With r2SCAN+rVV10, we obtain for aluminum-doped tetragonal Hf0.5Zr0.5O2 (space group P42/nmc) with Al on 12.5% of its cation sites and compensating vacancies on 3.12% of its O sites (epitaxially strained to the (001) plane of the polar phase at +2% biaxial strain, in its own lowest-energy orientation, single Hf14Zr14Al4O62 SQS) (remark: this method missed its lab check; the tetragonal cell is distorted, and is tetragonal only on average) an E − E(monoclinic film) of 34.2 meV per formula unit.

With TASK on r2SCAN geometries, we obtain for the F-43m GaSb host with beryllium incorporated at 3.12% of the gallium lattice positions (5.5×10²⁰ cm⁻³) (periodically arranged neutral impurities, cell dimensions from r2SCAN+rVV10 for the undoped crystal, no spin-orbit interaction) (remark: the same calculation in HSE06 missed its lab check) a calculated host band gap change from the same number of free holes alone (jellium countercharge, no dopant atoms) of 0.001 eV, a shift of the absorption edge to higher energy in the dopant-free host with the same number of holes in jellium of 0.505 eV, an optical effective mass of the undoped host with the same number of holes in a jellium background of 0.307 mₑ and an unscreened intraband plasma energy ħω_p of the undoped host cell charged with an equal number of holes in jellium of 1.57 eV.